DFT results

When [Sn(C6H4O2)(OH)3(H2O)]⁻(aq) (octahedral, singlet, ligand bound by 2 phenolic O; ligand, in any protonation state: catecholate) is calculated with ωB97M-V/SMD//B3LYP-D4 with no outer waters, the Sn IAO atomic charge is 1.93 e, the IAO charge on the catecholate ligand is -1.30 e, the average IAO charge per hydroxide ligand is -0.59 e, the q_IAO(H2O ligand) is 0.14 e and the max q_IAO(H) is 0.431 e.